{"compound": "aqueous [TeO2(H3SiO4)(OH)3]²⁻", "system": "octahedral, singlet, ligand bound by 1 O, protonated at O ×3; ligand, in any protonation state: silicate", "method": "ωB97M-V/SMD//B3LYP-D4 with no outer waters", "Wiberg bond index (WBI) for Te–O(ligand)": 0.44, "min. WBI(Te=O)": 0.81, "highest WBI among the Te–oxo bonds": 0.82, "lowest Te–OH WBI": 0.51, "largest Te–hydroxide Wiberg bond order": 0.54}